NiAs-type ZrTe (P6₃/mmc, #194) by PET-OMat-S (machine-learned potential) -> enthalpy of formation -0.83 eV per atom
Mn₂CoZnC (P4/mmm, #123) by vdW-DF2 -> enthalpy of formation -0.01 eV per atom